According to r²SCAN, Pd in an interstitial position in MgB9N (#166) has a Pd–host binding energy for a single guest atom of -3.76 eV, a relaxation volume of one Pd interstitial of 14.4 Å^3 and a change in total magnetic moment of the cell on adding one Pd atom of 0.00 μB. At the r²SCAN level, Pd in an interstitial position in Al5Ti2Sc (#139) shows a Pd–host binding energy for a single guest atom of 0.47 eV, a relaxation volume of one Pd interstitial of 20.0 Å^3 and a change in total magnetic moment of the cell on adding one Pd atom of 3.16 μB.